crystal  symmetry  method  ΔEf [eV per atom]
FePtO4  I4_1md  r2SCAN+U  -1.04
CaGa2SnAs4  I-42m  r2SCAN+rVV10  -0.41
Ca2InN  Cmcm  DFT-r2SCAN  -0.84
Ti4MoTe4  I4/m  DFT-PBEsol  -0.69
Hf4NiRh  F-43m  DFT-r2SCAN  -0.49
Li2Ag  P6/mmm  r2SCAN+rVV10  -0.10
NaSbTeO6  P-31c  DFT-r2SCAN  -1.47
Ag2GeTe2Se  Cmc21  HSE06+D3  -0.09